According to revPBE, a neutral Al vacancy (site 2 of 4) in Ti2NbAl9 [P-1] (24-atom cell, from the pure elements) (remark: doubtful: it includes the strain energy of another functional's geometry) has a formation energy of 2.6 eV.
According to r2SCAN, a neutral Si vacancy (site 2 of 2) in VWSi2C4 [P3m1] (32-atom cell, from the pure elements) (remark: doubtful: it includes the strain energy of another functional's geometry) has a formation energy of 4.0 eV.
At the PET-OMat-S (machine-learned potential) level, neutral V(N) (site 1 of 2) in orthorhombic MgGeN₂ [Pna2₁] (32-atom cell, from the pure elements) shows a formation energy of 2.7 eV.
At the PET-MAD-S 1.6 (machine-learned potential) level, neutral V(Pd) (next to 6 Te) in trigonal Pd₂Te₂SeS [P3m1] (36-atom cell, from the pure elements) (remark: doubtful: it includes the strain energy of another functional's geometry) shows a formation energy of 1.6 eV.
According to r2SCAN, neutral Nbᵢ in AlNb₂C MAX phase (32-atom cell, from the pure elements) (remark: doubtful: it includes the strain energy of another functional's geometry) has a formation energy of 3.0 eV.
According to PET-OMAD-S (machine-learned potential), a neutral C vacancy (next to 3 Si and 1 Ta) in TaSiC2 [P63mc] (32-atom cell, from the pure elements) has a formation energy of 1.6 eV.
At the LDA level, neutral Oᵢ in rhombohedral ZrNCl [R3̄m] (24-atom cell, from the pure elements) (remark: doubtful: it includes the strain energy of another functional's geometry) shows a formation energy of 0.2 eV.
At the PBE level, a neutral Sb-on-Bi antisite (next to 4 Se and 2 Te) in BiSbSeTe2 [P1] (30-atom cell, from the pure elements) (remark: doubtful: it includes the strain energy of another functional's geometry) shows a formation energy of 0.3 eV.
At the PET-OMat-S (machine-learned potential) level, neutral V(Ta) (site 1 of 2) in monoclinic Nb₂TaP₃ [Cm] (36-atom cell, from the pure elements) shows a formation energy of 3.6 eV.
According to PET-OMat-S (machine-learned potential), neutral S(Se) (site 1 of 2) in orthorhombic Pb₄SSe₃ [Pmmm] (32-atom cell, from the pure elements) has a formation energy of 0.0 eV.
At the SCAN level, a neutral Se-on-Bi antisite in SnBiSbSe4 [R3m] (28-atom cell, from the pure elements) (remark: doubtful: it includes the strain energy of another functional's geometry) shows a formation energy of 1.4 eV.
At the LDA level, a neutral W-on-Te antisite in WSeTe [P-6m2] (under -0.5% of biaxial strain in the (0001) plane, 24-atom cell, from the pure elements) (remark: doubtful: it includes the strain energy of another functional's geometry) shows a formation energy of 4.4 eV.
At the SevenNet-l3i5 (machine-learned potential) level, neutral V(Ti) in fluorite-type TiH₂ (48-atom cell, Ti-rich) shows a formation energy of 1.9 eV.
At the PBE level, neutral V(O) (next to 1 Ga) in monoclinic AlGa₂InO₆ [Cm] (30-atom cell, from the pure elements) shows a formation energy of 3.6 eV.
At the PET-OMAD-S (machine-learned potential) level, a neutral Al vacancy in Cu2AlSn [P-6m2] (32-atom cell, from the pure elements) shows a formation energy of 1.7 eV.
According to PBE+D3(BJ), a neutral Se vacancy (next to 3 Ge) in SnGeSe4 [P-3m1] (24-atom cell, from the pure elements) has a formation energy of 0.8 eV.